Simulation summary

amorphous Si3N4 with 4.3 F and 4.3 NH per nm², etch step (*N)2(*NH)SiF + H2O(g) → (*N)2SiF(OH)···*NH2 (H2O adding across the Si-N back bond (to *NH)), at the Si that starts bonded to F at 1.59, N at 1.69, N at 1.80 and N at 1.84 Å, 1.16 nm² cell | r2SCAN+rVV10 (remark: this method missed its lab check on barriers; its edge-sharing tetrahedra may be unusually reactive; one patch of a glass that a learned potential made; one site of one small amorphous model; the surface is metastable, as it has a lower form) | forward barrier from the adsorbed state 1.91 eV | energy of the transition state with respect to the infinitely separated reactants 1.28 eV
fluorinated α-Al₂O₃(0001), θ(F) = 10.2 nm⁻², ligand transfer F* + SiCl3(CH3) → Cl* + SiFCl2(CH3), which hands Cl to a top Al atom (originally bonded to 2 O and 2 F), simulation cell with a 1.37 nm² cross-section parallel to the surface | ωB97M-V//r2SCAN+rVV10 (remark: r2SCAN+rVV10 missed its lab check on barriers; the barrier may be largely the molecule's release from another site; the starting site has a lower form) | activation energy E_a, referenced to the adsorbed state 0.60 eV | E_TS − E_separated reactants 0.04 eV | reverse barrier from the adsorbed products 0.65 eV
SiO₂(101) (α-cristobalite, 4.9 single silanols/nm²), reaction O-H* + TiCp(OMe)3 → O-Ti(C5H5)(OMe)2* + MeOH (first ligand exchange), calculated in a cell of 1.63 square nanometers | r2SCAN+rVV10 (remark: this method missed its lab check on barriers) | forward barrier from the adsorbed state 0.48 eV | barrier height measured from the separated reactants -0.88 eV | reverse barrier from the adsorbed products 0.61 eV | overall E_a (max. rise from any state to a later state, incl. desorption) 0.70 eV
Ge(001)-(2×1) with all other surface sites capped by H, reaction GeH3Cl(g) → GeH3* + Cl* (dissociative adsorption) at the two atoms of one dimer (bare Ge and bare Ge), cell cross-section 2.56 nm² parallel to the surface | rev-vdW-DF2//r2SCAN+rVV10 (remark: r2SCAN+rVV10 missed its lab check on barriers) | E_a (relative to the adsorbed state) 0.49 eV | E_TS − E(separated reactants) -0.08 eV | reverse activation barrier E_a(rev) 1.60 eV | effective energy barrier (largest climb from any state to any later state on the path) 0.49 eV
hydroxylated monoclinic ZrO2(-111), with 4.5 bridging OH per nm², reaction O-H* + ZrBr4 → O-ZrBr3* + HBr (first ligand exchange), 1.33 nm² cell | HSE06-D3(BJ)//r2SCAN+rVV10 (remark: r2SCAN+rVV10 missed its lab check on barriers) | ΔE‡ (largest minimum-to-saddle-point energy rise) 0.80 eV | E_TS − E(separated reactants) -2.88 eV | barrier for the back reaction out of an intermediate 1.05 eV | effective energy barrier including the desorption step (largest climb from any state to any later state) 1.51 eV
otherwise bare Si₀.₅Ge₀.₅(001)-2×1 surface, biaxially strained by −2.0% to match the in-plane lattice of Si, reaction GaCH3* → Ga* + CH3* (decomposition of an adsorbed fragment; the group's CH3 moves to a surface Ge atom that is bonded to its site) bridging neighbouring atoms of two dimers in one row (Si and Si), cell cross-section 2.36 nm² parallel to the surface | r2SCAN+rVV10 (remark: this method missed its lab check on barriers; one random arrangement of the alloy; the reference surface relaxed to a lower form) | activation energy E_a 1.07 eV | reverse activation barrier E_a(rev) 1.61 eV
Ge(001)-(2×1) with all other surface sites capped by H, reaction BCl3(g) → BCl2* + Cl* (dissociative adsorption; BCl2 goes to the Ge atom and Cl to the Sn atom) at neighbouring atoms of two dimers in one row (bare Ge and bare Sn), cell cross-section 2.56 nm² parallel to the surface | r2SCAN+rVV10 (remark: this method missed its lab check on barriers; no saddle was found) | E_a (relative to the path's starting point) 0.00 eV
hydroxyl-covered β-Ga₂O₃(010) surface bearing 5.8 terminal and 5.8 bridging OH groups nm⁻², reaction O-GaMe2* + O → O-GaOMe* + Me (ligand's substitution by a radical; following O-H* + GaMe3 → O-GaMe2* + CH4; the grafted Ga is bonded to one O and one OH of the surface), cell cross-section 1.37 nm² parallel to the surface | RPBE//r2SCAN+rVV10 (remark: not checked against measurements; a lower path may exist) | E_a (relative to the adsorbed state) 0.36 eV | E_TS − E(separated reactants) 0.06 eV | reverse barrier from the adsorbed products 1.88 eV
Si(001)-(2×1) with all other surface sites capped by H, reaction Sb(CH3)3(g) → Sb(CH3)2* + CH3* (dissociative adsorption) at neighbouring atoms of two dimers in one row (bare Si and bare Si), cell cross-section 2.36 nm² parallel to the surface | HSE06-D3(BJ)//r2SCAN+rVV10 (remark: r2SCAN+rVV10 missed its lab check on barriers) | E_a (relative to the adsorbed state) 1.51 eV | E_TS − E(separated reactants) -0.24 eV | reverse activation barrier E_a(rev) 3.04 eV
amorphous-phase Si₂N₂O, reaction Si-N + CH3OH → Si-OCH3 + H-N of one molecule with one Si-N bond, one representative bond, length 1.69 Å, reacting Si center with 1 O and 3 N neighbors, departing N with 3 Si at 90° and 156° relative to the bond | r2SCAN on r2SCAN+rVV10 geometries (remark: barely checked against measurements; a learned potential made the glass; other bonds change too; probably about 0.2 eV too low, to judge by coupled cluster on molecules; includes the molecule's move from another atom, where it may react more easily; the attacked bond doesn't fully break) | E_a (from the molecule's lowest state next to the bond) 1.73 eV
H-covered AlN(0001)-2×2 with N adatoms, reaction B(C2H5)3(g) + H* → B(C2H5)2* + C2H6(g) (exchange with a surface group; the molecule's C atom bonds to the surface group's H atom, and the rest of the molecule stays on the surface) at a surface N adatom, calculated in a cell of 1.00 square nanometers | HSE06-D3(BJ)//r2SCAN+rVV10 (remark: not checked against measurements; a higher saddle may lie on the way) | activation barrier from an intermediate 1.41 eV | barrier height measured from the separated reactants -0.97 eV | E_b,rev from an intermediate state 1.31 eV
amorphous-phase ZnSnO₃, reaction Sn-O + HF → Sn-F + H-O of one molecule with one Sn-O bond, for cleavage of one 2.05 Å bond selected for a low transition-state energy, where the attacked Sn has 6 O neighbors and the departing O has 3 Sn neighbors, with angles of 109° and 144° to the bond at that O | r2SCAN+rVV10 (remark: barely checked against measurements; a learned potential made the glass; probably about 0.2 eV too low, to judge by coupled cluster on molecules; the search is unsure in glasses with a metal; the attacked bond doesn't fully break) | E_a (from the molecule's lowest state next to the bond) 0.25 eV